crystal, system, functional, remark, result
"freestanding HfO2 membrane with (100) faces and 6 cation layers, derived from the polar oIII polymorph (Pca2_1)", "c-axis polarization, 2 HCl added to each side of the slab, in-plane cell area 25 Å²", r2SCAN+rVV10, not checked against measurements; the bare film is only metastable, E_ads per HCl on the clean slab (negative if exothermic) -1.552 eV
TiN(001)/a-HfO2/TiN(001) stack, added N atom (bonded to 3 Hf at 2.09 to 2.14 Å and 1 Ti at 2.11 Å; 2.2 Å into the amorphous HfO2 from the electrode's outer plane) at interstitial N (2.2 Å into the amorphous HfO2 from the electrode's outer plane) in a stack, PBEsol ΔSCF on r2SCAN geometries, "atoms' shifts narrowly missed their lab check; one small model of the interface; the stack has a lower, rebuilt form; includes a wider rearrangement of the stack", "N 1s core-electron binding energy (CEBE) from the Fermi level, with one-line calibration to experiment 396.58 eV; N 1s XPS peak shift on the binding-energy scale, measured from the mean position inside the defect-free electrode -0.78 eV; ΔE_init(N 1s) relative to the mean binding energy inside the electrode of the defect-free cell -1.19 eV; N 1s CLS, final-state part (ref. electrode interior mean, no defect) 0.41 eV"
"process e⁻ + ZrCl3(NiPr2) → ZrCl3 + NiPr2⁻ (dissociative attachment, gas phase)", -, r2SCAN-D4//ωB97X-D3(BJ), not checked against measurements, 0 K thermochemical threshold energy 3.11 eV
gaseous AlMe2(NMe3), name: dimethyl(trimethylamine)aluminium, binary-encounter-Bethe (BEB) theory on G0W0 levels//ωB97X-D3(BJ), this method missed its lab check, total electron-impact ionization cross section at the peak 22.2 Å²